| Formula | System | Theory | Remark | Activation barrier from the separately adsorbed reactants [eV] |
|---|---|---|---|---|
| reaction CH3CH* + O* → CH2CH* + OH* on the Ru(10-15) surface | - | optB88-vdW//rev-vdW-DF2 | the same calculation in rev-vdW-DF2 missed its lab check | 1.58 |
| reaction RhCl(CO)2* + O* → RhCl(CO)* + CO2* on the Rh(211) surface | - | r2SCAN+rVV10//rev-vdW-DF2 | the same calculation in rev-vdW-DF2 missed its lab check; the saddle is only one stage's, and another may be higher; DFT didn't follow the whole path; the slab's lower magnetic state isn't used | 1.24 |
| reaction MoO(CH3)Cl3* + H* → MoOCl3* + CH4* on the Mo(111) surface | - | r2SCAN+rVV10//rev-vdW-DF2 | the same calculation in rev-vdW-DF2 missed its lab check; only an estimate, as no saddle converged; a reactant or product has no intact minimum; further bonds break past the saddle | 0.33 |
| the reaction Ir(cod)(Cp)* + O* → Ir(cyclo[CCHCHCHCH])(cod)* + OH* on Ir(211) | cod: 1,5-cyclooctadiene | rev-vdW-DF2 | this method missed its lab check | 1.32 |
| reaction HI* + O* → OH* + I* on Si-terminated hexagonal MoSi2(10-11) | - | rev-vdW-DF2 | this method missed its lab check | 0.10 |
| reaction dmap* + N2H4* → Hdmap* + NH2NH* on Cu(111) | Hdmap: 1-dimethylamino-2-propanol, dmap: 1-dimethylamino-2-propoxide | r2SCAN+rVV10//rev-vdW-DF2 | the same calculation in rev-vdW-DF2 missed its lab check | 0.84 |
| the reaction AlCl2* + NiCl2* → AlCl3* + NiCl* on Al/Ni-terminated NiAl(110) | - | optB88-vdW//rev-vdW-DF2 | the same calculation in rev-vdW-DF2 missed its lab check; the saddle is only one stage's, and another may be higher; DFT didn't follow the whole path | 0.24 |
| the reaction NbCl5* + SiI3* → NbCl4* + SiClI3* on Si-terminated NbSi2(10-12) | - | RPBE//rev-vdW-DF2 | a lower path, on which other bonds change too, may exist; further bonds break past the saddle | 1.34 |
| reaction CH2CH* + O* → CH2C* + OH* on the Pt(111) surface | - | optB88-vdW//rev-vdW-DF2 | the same calculation in rev-vdW-DF2 missed its lab check | 1.41 |
| reaction CH3N(CH)CHCN(CH2)CH3* + O* → CH3N(C)CHCN(CH2)CH3* + OH* on the Co(0001) surface | - | RPBE//rev-vdW-DF2 | close to its periodic image, so may depend on the cell's size | 1.29 |
| TaF5(a) + H(a) → TaF4(a) + HF(a) on an ε-TaN(10-11) slab terminated by N atoms | - | r2SCAN+rVV10//rev-vdW-DF2 | the same calculation in rev-vdW-DF2 missed its lab check; a lower path, on which other bonds change too, may exist; only an estimate, as no saddle converged; a reactant or product has no intact minimum | 3.07 |
| the reaction N2H4* + Cl* → NH2NH* + HCl* on W(110) | - | r2SCAN+rVV10//rev-vdW-DF2 | the same calculation in rev-vdW-DF2 missed its lab check | 1.69 |
| TaF* + H* → Ta* + HF* on Al3Ta (110), Al-terminated surface | - | optB88-vdW//rev-vdW-DF2 | the same calculation in rev-vdW-DF2 missed its lab check; the saddle is only one stage's, and another may be higher; DFT didn't follow the whole path | 2.09 |
| Al(CH3CH(CH2)CH3)2* + RuCl4* → Al(CH3CH(CH2)CH3)2Cl* + RuCl3* on the Al-terminated RuAl(100) surface | - | r2SCAN+rVV10//rev-vdW-DF2 | the same calculation in rev-vdW-DF2 missed its lab check; the barrier may be too low, as DFT didn't follow the whole path | 0.29 |
| acac* + H2O* → Hacac* + OH* on Ni(111) | Hacac: acetylacetone (enol), acac: acetylacetonate | RPBE//rev-vdW-DF2 | - | 0.37 |
| *Ti(N(CH3)2)2Cl2 + *AlH(CH3)2 → *Ti(N(CH3)2)2Cl + *AlH(CH3)2Cl on γ-TiAl(110) (Al-terminated) | - | rev-vdW-DF2 | this method missed its lab check; the saddle is only one stage's, and another may be higher; DFT didn't follow the whole path | 0.84 |
| elementary step NH* + O* → OH* + N* on Al3Ti(110) with Al termination | - | optB88-vdW//rev-vdW-DF2 | the same calculation in rev-vdW-DF2 missed its lab check; the top lies below the separated reactants or products | 1.14 |
| reaction Sc(C2H5)I2* + H* → ScI2* + C2H6* on the Al/Sc-terminated Al3Sc(111) surface | - | RPBE//rev-vdW-DF2 | the saddle is only one stage's, and another may be higher; DFT didn't follow the whole path | 0.71 |
| *TiI4 + *SiCl3 → *TiI3 + *SiCl3I on Si-terminated C54-type TiSi2(111) | - | optB88-vdW//rev-vdW-DF2 | the same calculation in rev-vdW-DF2 missed its lab check; close to its periodic image, so may depend on the cell's size; only an estimate, as no saddle converged; further bonds break past the saddle | 0.65 |
| RhF5* + AlH3F* → RhHF5* + AlH2F* on RhAl(110) (Al/Rh termination) | - | rev-vdW-DF2 | this method missed its lab check; only an estimate, as no saddle converged; further bonds break past the saddle | 1.48 |
| surface reaction Al(C2H5)3Cl_ads + Cu_ads → Al(C2H5)2Cl_ads + Cu(C2H5)_ads on Al-terminated θ-CuAl2(001) | - | optB88-vdW//rev-vdW-DF2 | the same calculation in rev-vdW-DF2 missed its lab check; the surface itself rearranges; the path may rise further; only an estimate, as no saddle converged | 0.46 |
| the reaction TaBr5* + SiI3* → TaBr4* + SiBrI3* on Si-terminated TaSi2(10-12) | - | rev-vdW-DF2 | this method missed its lab check; the barrier may be far too high, as the path may not begin at the reactant's lowest pose; only an estimate, as no saddle converged | 1.12 |
| the reaction Mo((CH3)3CN)2(N(CH3)2)N* + H* → Mo((CH3)3CN)2N* + HN(CH3)2* on Mo/N-terminated β-Mo2N(001) | - | rev-vdW-DF2 | this method missed its lab check; the program warned about an electronic state | 1.52 |
| reaction HfNBr* + H* → HfN* + HBr* on Hf/N-terminated HfN(100) | - | r2SCAN+rVV10//rev-vdW-DF2 | the same calculation in rev-vdW-DF2 missed its lab check; the program warned about an electronic state; freeing the products takes more than this barrier; only an estimate, as no saddle converged; a reactant or product has no intact minimum | 3.58 |
| F* + NH3* → HF* + NH2* on Ru/Si-terminated CsCl-type RuSi(110) | - | optB88-vdW//rev-vdW-DF2 | the same calculation in rev-vdW-DF2 missed its lab check | 1.50 |